Computed values

DFT-r2SCAN gives the rhombohedral RuIr₃ (11-20) surface (space group R-3m, #166) (t_film = 5.4 Å) a specific surface energy of 3.14 J/m2. HISS predicts that the orthorhombic Ta₅WMo₆ (001) surface (space group Immm, #71) (t_film = 13.5 Å) (remark: doubtful: it includes the strain energy of another functional's geometry) has a specific surface energy of 3.23 J/m2. DFT-PBEsol gives the trigonal TaMo₅ (10-10) surface (space group P-3m1, #164) (t_film = 11.6 Å) a specific surface energy of 3.34 J/m2. r2SCAN+rVV10 gives the trigonal MnFe₂Ni (11-20) surface (space group P3m1, #156) (t_film = 4.9 Å) a specific surface energy of 2.10 J/m2. DFT-HSE06 predicts that the (10-10) surface of Na3Ba3As2Bi (space group P-62m) (21.2 Å film) has a specific surface energy of 0.52 J/m2. DFT-HSE06 gives the tetragonal TiMoC (110) surface (space group I4₁md, #109) (t_film = 4.5 Å) (remark: doubtful: it includes the strain energy of another functional's geometry) a specific surface energy of 2.88 J/m2. DFT-r2SCAN gives the (010) surface of Ca2CdSb2 (space group Cmc21) (8.6 Å film) a specific surface energy of 0.62 J/m2. DFT-PBEsol gives the tetragonal TbAgTe₂ (100) surface (space group P-42₁m, #113) (t_film = 3.5 Å) (remark: not the ground state) a specific surface energy of 0.57 J/m2. vdW-DF2 predicts that the (101) surface of Cu2O (space group P43212) (3.5 Å film) (remark: doubtful: it includes the strain energy of another functional's geometry) has a specific surface energy of 0.44 J/m2. SCAN predicts that the orthorhombic Sr₂CaP₄ (010) surface (space group Fdd2, #43) (t_film = 8.6 Å) (remark: doubtful: it includes the strain energy of another functional's geometry) has a specific surface energy of 0.58 J/m2. PET-OMat-S (machine-learned potential) gives the (110) surface of Ti3Ru (space group Fm-3m) (8.8 Å film) a specific surface energy of 1.66 J/m2. PET-OMat-S (machine-learned potential) gives the tetragonal Y₅PtAu₄ (110) surface (space group P4/mmm, #123) (t_film = 10.0 Å) a specific surface energy of 0.84 J/m2. MACE-MPA-0 (machine-learned potential) predicts that the hexagonal HfZrN₂ (11-20) surface (space group P-6m2, #187) (t_film = 7.9 Å) has a specific surface energy of 2.18 J/m2. DFT-PBEsol predicts that the cubic Ba₂FeBiO₆ (110) surface (space group Fm-3m, #225) (t_film = 5.8 Å) (remark: not the ground state) has a specific surface energy of 0.59 J/m2. DFT-HSE06 predicts that a (110) slab of monoclinic manganese gallium oxide (MnGa₂O₄) (space group C2/m, #12) (t_film = 14.3 Å) (remark: not the ground state) has a specific surface energy of 0.95 J/m2. sX-LDA predicts that a (11-20) slab of rhombohedral lithium azide (LiN₃) (space group R-3m, #166) (t_film = 9.7 Å) (remark: doubtful: it includes the strain energy of another functional's geometry) has a specific surface energy of 0.23 J/m2. DFT-HSE06 predicts that the (100) surface of La4GeSb (space group P21/m) (12.2 Å film) (remark: doubtful: it includes the strain energy of another functional's geometry) has a specific surface energy of 1.02 J/m2. DFT-PBEsol gives the monoclinic Hf₂N₂O (010) surface (space group P2₁/m, #11) (t_film = 3.4 Å) a specific surface energy of 1.43 J/m2. DFT-PBEsol gives a (010) slab of orthorhombic tristrontium diarsenide (Sr₃As₂) (space group Immm, #71) (t_film = 11.9 Å) a specific surface energy of 0.44 J/m2. DFT-PBEsol predicts that the wurtzite-derived zinc titanium nitride (010) surface (t_film = 13.0 Å) has a specific surface energy of 1.73 J/m2. DFT-HSE06 predicts that the (110) surface of Pd4In3Al (space group P4/mmm) (4.4 Å film) (remark: doubtful: it includes the strain energy of another functional's geometry) has a specific surface energy of 1.01 J/m2. PET-OMat-S (machine-learned potential) gives the rock-salt cerium monoantimonide (110) surface (t_film = 11.1 Å) a specific surface energy of 0.69 J/m2. DFT-PBEsol predicts that the tetragonal Ti₄NbCo₅ (101) surface (space group P4/mmm, #123) (t_film = 11.4 Å) has a specific surface energy of 2.67 J/m2. r2SCAN+SOC predicts that the monoclinic NbMo₅ (010) surface (space group C2/m, #12) (t_film = 6.7 Å) (remark: doubtful: it includes the strain energy of another functional's geometry) has a specific surface energy of 3.05 J/m2.